Crystal	Space group	System	Method	Remark	Result	experimental value
Σ3 [1-10] (110)/(114) asymmetrical tilt grain boundary in diamond-structure silicon	-	-	HSE06	from thin grains and few k-points, so it can be tenths of an eV off; may depend on the cell's size	calculated band gap 0.71 eV; highest occupied level relative to the bulk valence band maximum 0.30 eV; lowest empty level relative to the bulk conduction band minimum -0.11 eV	-
(011) twin boundary in m-HfO2	-	-	HSE06	from thin grains and few k-points, so it can be tenths of an eV off; the two grains' band edges are offset, which narrows the gap; may depend on the cell's size	calculated band gap 5.44 eV; highest occupied level relative to the bulk valence band maximum 0.03 eV; lowest empty level relative to the bulk conduction band minimum 0.27 eV	-
AlN	P63mc	cleavage along a (10-10) plane decorated with H interstitials, WZ structure, 1 H per 2 primitive 2D cells (3.24 per nm²), cell charge q = 0, layer spacing at the cut 1.79 Å, Al and N outermost on each face, H in the still intact crystal	r2SCAN	on a k-mesh that may miss the band edges	calculated band gap (with any defect levels) 1.58 eV	-
NbLiO3	R3c	LiNbO3-type, uniaxial tension along [10-10], other stress components relaxed	r2SCAN	on a k-mesh that may miss the band edges	calculated band gap (at 0% tensile strain) 4.00 eV; calculated band gap (at 1% tensile strain) 3.98 eV; calculated band gap (at 2.5% tensile strain) 3.91 eV; calculated band gap (at 5% tensile strain) 3.76 eV; calculated band gap (at 7.5% tensile strain) 3.60 eV; calculated band gap (at 8.8% tensile strain) 3.50 eV	-
β-Ga2O3 (112) twin boundary	-	-	HSE06	from thin grains and few k-points, so it can be tenths of an eV off; the two grains' band edges are offset, which narrows the gap	calculated band gap 3.67 eV; highest occupied level relative to the bulk valence band maximum 0.33 eV; lowest empty level relative to the bulk conduction band minimum -0.15 eV	-
Σ3 (112)[1-10] symmetric tilt grain boundary in diamond-cubic Ge	-	-	r2SCAN	from thin grains and few k-points, so it can be tenths of an eV off	calculated band gap 0.73 eV	-
MgO	Fm-3m	sheared along [110] on (001), cell otherwise free to relax	HSE06 on r2SCAN geometries	on a coarse k-mesh that may miss the band edges	band gap (at r2SCAN's highest stress) 5.04 eV	-
C	Fd-3m	under [111] uniaxial compressive stress	HSE06 on r2SCAN geometries	on a coarse k-mesh that may miss the band edges	band gap (at r2SCAN's highest stress) 1.14 eV	-
TaSi2	P6222	freestanding [2-1-10]-oriented nanowire, 0.48 nm in diameter,, 6 atoms/cell, cell formula Ta2Si4	PBEsol + non-self-consistent spin-orbit coupling on rescaled r2SCAN geometries	partly reconstructed from the ideal cut	calculated band gap 0.06 eV	undoped TaSi2 (P6222): band gap 0 eV (a metal, no gap)
GaN	P63mc	periodically ordered alloy containing 1 Sc_Ga per 2 Ga lattice sites, wurtzite phase, neutral GaScN2 cell with P3m1 symmetry, Sc ordered in complete (0001) layers, under uniaxial tensile stress along [0001]	r2SCAN	on a k-mesh that may miss the band edges	calculated band gap (from the highest filled to the lowest empty level, so zero if the guest adds carriers, at 22.5% tensile strain) 1.83 eV	-
GaAs	F-43m	periodically ordered alloy containing 1 Zn_Ga per 8 Ga lattice sites, cell formula Ga7ZnAs8, SG F-43m, charge 0, shear plane (111), shear direction [11-2], other σ_ij = 0	r2SCAN	on a coarse k-mesh that may miss the band edges	band gap (from the highest filled to the lowest empty level, so zero if the guest adds carriers, at r2SCAN's highest stress) 0.00 eV	-
Si3N4	P63/m	β-Si3N4 type, hydrostatic tensile loading	HSE06 on r2SCAN geometries	on a coarse k-mesh that may miss the band edges	band gap (at r2SCAN's highest stress) 2.04 eV	-